Simulation summary

| formula | symmetry | theory | electron effective mass at 11° from the normal to the bc plane [m₀] | effective electron mass in the b direction [m₀] | conduction-band effective mass at 11° from the c axis [m₀] |
|---|---|---|---|---|---|
| Tl<sub>5</sub>SbSe<sub>4</sub> | C2/m | r2SCAN+rVV10 | 0.17 | 0.25 | 0.42 |